DFT results

According to transition-state theory on optB88-vdW//r2SCAN+rVV10 (no better than guessing on published processes), the initial uptake of bis(cyclopentadienyl)dihydridomolybdenum after the inhibitor aniline (100 Pa; a full layer wherever it stays) on uncovered Mo(110) vs. NH$_{2}$/NH-terminated amorphous Si$_{3}$N$_{4}$ (4.3 and 4.3 per nm² respectively) (precursor pressure of 10 Pa) (remark: r2SCAN+rVV10 missed its lab check on sticking probabilities; first steps on ideal surfaces, not a film's selectivity; one patch of a glass that a learned potential made; the slab has a lower form; this approach missed its lab check on selectivity; uptake on Mo(110) is rough) has a log10 of the uptake rate on Mo(110) over that on Si3N4 (150 °C) of -2.6, a log10 of the uptake rate on Mo(110) over that on Si3N4 (250 °C) of -2.0 and a log10 of the uptake rate on Mo(110) over that on Si3N4 (350 °C) of -1.6.